DFT results

## substitutional Mo at a lattice site 2.3 Å below the stepped Ru(10-15) surface
BEEF-vdW on rescaled rev-vdW-DF2 geometries results
remark: the same calculation in rev-vdW-DF2 missed its lab check on pure metals
substitution energy of Mo for Ru relative to bulk Mo and bulk Ru: -0.58 eV
segregation energy relative to the equivalent site 3.9 Å below the surface (negative if this site is favored): -0.23 eV

## a-In–Ga–Zn–O with cation ratio In:Ga:Zn = 2:3:1, Ga atom (bonded to 5 O; 3.21 Å from the defect) at an O vacancy holding one H (charge -1; as H on metal; the missing O was bonded to 1 In and 2 Ga; nearest metals Ga at 2.0 Å, In at 2.1 Å, Ga at 2.2 Å, Ga at 2.6 Å and Ga at 3.4 Å)
LAK on r²SCAN geometries results
remark: such values missed their lab check; a learned potential made the glass; it may ionize in a larger cell; metals trap two of the electrons, and in HSE06 such forms are almost never as stable as charge +1
C_Q(⁷¹Ga): -18.6 MHz